amorphous In2O3, H atom (neighbours In at 1.84 Å (which has 5 O), In at 2.20 Å (3 O); nearest O at 2.62 and 2.73 Å) at an O vacancy holding two H (charge 0; as two H on metals; the missing O was bonded to 4 In; nearest metals In at 2.0 Å, In at 2.1 Å, In at 2.9 Å, In at 3.2 Å and In at 3.6 Å) by DFT (r2SCAN) (remark: such values missed their lab check, which had only other elements; a learned potential made the glass; the structure isn't a minimum in HSE06) -> quadrupole coupling C_Q of ²H 0.045 MHz, field-gradient asymmetry η 0.26
•Ge≡O3 defect near the GeO2/Ge(001) interface, 3.7 Å into the amorphous GeO2 from interface 2, total charge 0, reaction: Ge• + NH3 → Ge-NH2 + H by DFT (r2SCAN) (remark: one path at one site in one model; the bonds that change differ from those named; an end point may not be fully relaxed; not checked against measurements) -> energy of the transition state relative to the neutral dangling bond alone and NH3 in the gas 1.18 eV
MgO (Fm-3m), interstitial As, charge +3, no free-carrier scattering, 1e20 defects/cm³ by r2SCAN + T-matrix and Boltzmann transport (remark: this method missed its lab check on dopants that give free carriers; the defect's scattering is probably a little low) -> lattice thermal conductivity at 300 K (free paths limited by boundaries to 20 nm) 12.6 W/(m K), lattice thermal conductivity at 300 K (free paths limited by boundaries to 100 nm) 17.4 W/(m K), lattice thermal conductivity at 300 K (free paths limited by boundaries to 1000 nm) 22.4 W/(m K)
dissociation step *Al(CH3)2I → *Al(CH3)I + *CH3 on the (321) facet of Mo by optB88-vdW//rev-vdW-DF2 (remark: the same calculation in rev-vdW-DF2 missed its lab check; the saddle is mainly another motion than the bond's breaking; a reactant or product has no intact minimum; further bonds break past the saddle) -> activation barrier from the adsorbed reactant 0.01 eV, energy of the transition state relative to the gas-phase reactant -3.01 eV
amorphous Hf2Si2O5N2, reaction Hf-N + NH3 → Hf-NH2 + H-N of one molecule with one Hf-N bond, at one 2 Å bond picked as typical, with the attacked Hf bonded to 5 O and 1 N, and the leaving N to 2 Si and 1 Hf at angles of 100° and 139° to the bond by rev-vdW-DF2 on r2SCAN+rVV10 geometries (remark: the same calculation in r2SCAN+rVV10 missed its lab check on reaction energies; a learned potential made the glass; other bonds change too; the search is unsure in glasses with a metal; the attacked bond doesn't fully break) -> reaction energy (from the free gas and the empty glass, negative if favourable) 0.44 eV
interstitial metal atom, Ir, in a-SiN:H with hydrogen concentration of 20 at.%, mean over cells' lowest sites by DD-PBE0 on r2SCAN geometries (remark: not checked against measurements; the glass is a bond-switching model) -> transition level above valence band (+3/+1) 1.06 eV, transition level above valence band (+1/-1) 2.87 eV
β-Ga2O3(010) slab with a fluorinated surface holding 11.6 F per nm², ligand transfer F* + SiBr4 → Br* + SiFBr3, which hands Br to a top Ga atom (originally bonded to 3 F and 2 O), 1.37 nm² cell by rev-vdW-DF2//r2SCAN+rVV10 (remark: not checked against measurements; the surface is metastable, as it has a lower form) -> adsorption energy before reaction (negative if bound) -0.68 eV, reaction energy (from the separated reactants to the separated products) -0.94 eV, reaction energy (from the separated reactants to the adsorbed products, before desorption) -1.37 eV, desorption energy of the gaseous product 0.44 eV, reaction energy (from the separated reactants to the separated products, in the surface's lowest form found) -1.07 eV
isolated neutral As–Zr atom pair, lowest electronic state found, head-on collision, by centre-of-mass energy by scalar-relativistic r2SCAN (remark: not checked against measurements) -> distance of closest approach (at 300 eV) 0.853 Å, distance of closest approach (at 1000 eV) 0.619 Å, distance of closest approach (at 3000 eV) 0.4398 Å
amorphous In-Ga-Zn-O (In:Ga:Zn = 1:1:2), O atom (bonded to 1 In, 1 Ga and 1 Zn; 2.49 Å from the defect) at an O vacancy holding one H (charge +1; as H on metal; the missing O was bonded to 1 In, 1 Ga and 1 Zn; nearest metals Ga at 1.6 Å, In at 2.1 Å, Zn at 2.4 Å, Zn at 3.2 Å and Zn at 3.3 Å) by LAK on r2SCAN geometries (remark: such values missed their lab check; a learned potential made the glass) -> quadrupole coupling C_Q of ¹⁷O 5.13 MHz
elementary step CHC(CF3)O* + * → CHC(CF2)O* + F* on Cu(111) by RPBE//rev-vdW-DF2 (remark: not checked against measurements) -> reaction energy (each species adsorbed separately) 1.05 eV
beta-N4Si3 (P63/m), V_Si-V_N, on the N site with 3 Si neighbours at a mean 1.73 Å, net spin 2 μB at charge +1 and 1 μB at charge 0 by hybrid DFT (HSE06) (remark: such values missed their lab check) -> emission width at 0 K (electron capture at charge +1) 0.53 eV
Al(dmap) adsorbed on Al-terminated θ-CuAl2(001) precovered with 10.9 O per nm², 1.46 nm² cell, dmap: 1-dimethylamino-2-propoxide by rev-vdW-DF2 (remark: the surface itself rearranges; the layer rearranges into a lower form than its reference; the layer has a lower arrangement that the search missed; may include a further rebuilding of the surface) -> longest C-N bond length within the adsorbate 1.50 Å
InGaZnO4 (P2/m), Mg on Zn's site next to interstitial O, Ga and Zn ordered in rows, charge +1, spin 1/2, about Cs symmetry, nucleus: O with 1 O at 1.33 Å, 1 Mg at 2.12 Å and 1 In at 2.23 Å, part of the defect and with the most spin, mean of 2 alike by DD-PBE0 on HSE06 geometries (remark: the sign means little, as η is near 1) -> quadrupole coupling eQVzz/h of ¹⁷O 14.2 MHz
the gas-phase reaction InMe2(OSiMe3) → InMe2 + OSiMe3 by CCSD(T)//PBE0-D3(BJ) (remark: not checked against measurements) -> bond dissociation enthalpy at 298 K 421.3 kJ/mol
non-crystalline In-Zn oxide of metal composition In:Zn = 1:3, O atom (bonded to 1 In and 3 Zn; 3.29 Å from the defect) at an O vacancy (charge +2; the missing O was bonded to 2 In and 2 Zn; nearest metals In at 2.2 Å, Zn at 2.5 Å, Zn at 2.5 Å, In at 2.7 Å and In at 3.2 Å) by DFT (r2SCAN) (remark: not checked against measurements; a learned potential made the glass; without the cell's charged background, about 0.2 eV higher per unit of positive charge; with the core hole its sign may differ) -> initial-state O 1s binding-energy shift (relative to its element's mean in the defect-free film) -0.10 eV, initial-state O 1s binding-energy shift (relative to the same atom without the defect) -0.05 eV
Al–ligand bond scission in Al(N(CH3)2)3* giving Al(N(CH3)2)2* + N(CH3)2* on the Al/Rh termination of RhAl(110) by harmonic transition-state theory on rev-vdW-DF2 (remark: this method missed its lab check on barriers) -> log10 of the forward rate constant in s⁻¹ (200 °C) 7.0, log10 of the forward rate constant in s⁻¹ (300 °C) 8.1, log10 of the forward rate constant in s⁻¹ (400 °C) 8.9, log10 of the backward rate constant in s⁻¹ (300 °C, per site at unit coverages) 8.1, log10 of the reaction probability per collision from the gas (300 °C) 0.0
Ru cluster with 6 atoms on Ru(0001), unreacted with the surface by RPBE (remark: the same calculation in r2SCAN+rVV10 missed its lab check) -> energy of the heaped or upright form less the flat-lying form 1.33 eV
free-standing ZrO2 slab (parent phase: tetragonal P42/nmc, orientation: (101), cation layers: 6), indexed on a 3.6 × 3.6 × 5.2 Å cell, bare, doped with 2 Y for Zr and 1 O vacancy per 45 Å² cell, dopants in the second cation layer by r2SCAN+rVV10 (remark: not checked against measurements) -> solution energy (taking up bixbyite Y2O3 and giving off monoclinic ZrO2) -0.547 eV per Y, change on doping in the vacuum-level step (face near the dopants minus far face) -1.03 eV
AlAs (aluminum arsenide), Sb_Al center, neutral, 1e20 defects/cm³ by r2SCAN + T-matrix and Boltzmann transport (remark: this method missed its lab check) -> reduction of the lattice thermal conductivity at 300 K 77 %, added thermal resistivity at 300 K 33 m K/kW
TiN (titanium nitride) (Fm-3m), in shear on (110) along [1-10], other stresses relaxed by DFT (PBEsol) -> true shear stress (at 1.4% shear strain) 3.71 GPa, true shear stress (at 3.5% shear strain) 9.02 GPa, true shear stress (at 7% shear strain) 17.2 GPa, true shear stress (at 10.5% shear strain) 24.5 GPa
GaAs (F-43m), Zn on Ga's site at the Ga core of the 30° Shockley partial, Burgers vector 1/6⟨112⟩, line along ⟨110⟩, glide plane (111), core structure: glide set, with its core atoms paired along the line, one defect per 16.0 Å of line by DFT (r2SCAN) -> distance from Zn to its nearest atom (at the core, charge +1) 2.36 Å, Löwdin charge of Zn (at the core, charge +1) 1.20 e, distance of its best site from the core's centre (charge +1) 0.7 Å, excess Voronoi volume of its best site in the clean core (charge +1) -1.0 %
gas-phase dissociative electron attachment e⁻ + SiMe3(nPr) → SiMe2(nPr) + CH3⁻ by r2SCAN-D4//ωB97X-D3(BJ) (remark: not checked against measurements) -> thermochemical threshold energy at 0 K 3.76 eV
Cl substituting for Ni at the (110) twin boundary in MnP-type NiSi, one solute atom per 0.68 nm² by DFT (r2SCAN) (remark: not checked against measurements; the solute relaxes over 1 Å off that site) -> segregation energy from a substitutional site in bulk NiSi (negative if bound) (most stable site) -1.18 eV
antipolar orthorhombic (Pbca) ZrO2 with Ga on 12.5% of the cation sites and Nb on 12.5% of the cation sites, stress-free, one quasi-random Zr24Ga4Nb4O64 cell by DFT (r2SCAN) (remark: not checked against measurements) -> shortest edge of the pseudocubic cell 4.992 Å, middle edge of the pseudocubic cell 5.059 Å, longest edge of the pseudocubic cell 5.213 Å
the reaction 3 Mo(CO)6(g) + SiH3CH3(g) → Mo3Si(s) + 18 CO(g) + H2(g) + CH4(g) by rev-vdW-DF2 (remark: this method missed its lab check, putting depositions too far uphill) -> electronic reaction energy 13.55 eV, reaction free energy with each gas at 1 bar (200 °C) 1.87 eV, reaction free energy with each gas at 1 bar (300 °C) -0.36 eV, reaction free energy with each gas at 1 bar (400 °C) -2.55 eV
HF adsorbate on hydroxylated monoclinic HfO2(-111) with surface densities of 2.3 nm⁻² terminal OH, 2.3 nm⁻² bridging OH and 2.3 nm⁻² H2O, coverage 0.76 per nm², intact by HSE06-D3//r2SCAN+rVV10 (remark: not checked against measurements; at best metastable, as a reacted form is lower in r2SCAN+rVV10) -> adsorption energy (negative if bound) -0.78 eV
gaseous CF2BrI⁺, doublet, cation of: bromodifluoroiodomethane by ωB97X-D3(BJ) -> F-C-I angle 113 degrees
gaseous Ru(C2H4)(CO)4⁺, doublet, cation of: tetracarbonyl(ethylene)ruthenium by ωB97X-D3(BJ) -> Hirshfeld charge on the Ru atom 0.33 e, Hirshfeld charge on the ethylene ligand 0.21 e, least positive Hirshfeld charge on one carbonyl ligand 0.10 e, most positive Hirshfeld charge on one carbonyl ligand 0.13 e, Hirshfeld spin population on the Ru atom 0.63, Hirshfeld spin population on the ethylene ligand 0.11
TiO2 in the rutile structure with Dy on 2 of the Ti sites and 1 O site left vacant in 16 formula units, lowest arrangement found, stress-free, space group P1, the ideal rutile cell's axes a ≤ b by DFT (LDA) (remark: not checked against measurements; the rutile cell is partly reconstructed; the rutile cell can't hold a distortion that may lower it; undoped rutile TiO2 comes out much too soft; includes local shifts around the defects) -> mean polar displacement of Ti along a 0.042 Å, mean polar displacement of Ti along b 0.038 Å, mean polar displacement of Ti along c 0.021 Å
the gas-phase dissociative ionization e⁻ + PMe2Ph → PMe2⁺ + Ph + 2 e⁻ by ωB97M-V//ωB97X-D3(BJ) (remark: not checked against measurements) -> thermochemical threshold energy at 0 K 11.38 eV
isolated neutral I–Os atom pair, lowest electronic state found, spin-unrestricted by scalar-relativistic CCSD(T) (remark: unlike r2SCAN's) -> net number of unpaired spins (1.2 Å apart) 1, net number of unpaired spins (1.6 Å apart) 1
NH_S substitutional complex in monolayer 1T-HfS2 without substrate by hybrid DFT (HSE06) (remark: such sites, shapes and spins missed their lab check) -> net spin moment (charge +2) 0.0 μB, net spin moment (charge 0) 0.0 μB